First-principles data

## bare Co(0001) surface, pentakis(dimethylamido)tantalum adsorbed, slab cell with a surface area of 0.84 nm²
r²SCAN+rVV10 results
remark: crowded by its periodic images
shortest distance from the molecule's H to the surface's Co: 2.09 Å
net Bader charge of the adsorbed molecule: 0.00 e